Calculated properties

Ge-Ge bond of the SiGe cluster model Ge(GeH3)(SiH3)(OH)-GeH3 undergoing oxidation by peroxyacetic acid in aqueous solution, 3 further explicit waters, etchant at 1 mol/L, one-step oxidation
functional: ωB97M-V/C-PCM//B3LYP-D4
remark: this method missed its lab check; the change with temperature is unreliable; ωB97M-V's barriers for Ge and SiGe are far above those from measured etch rates
per-bond log10 TST rate (rate in s⁻¹) for 1 M etchant at T = 80 °C: -7.5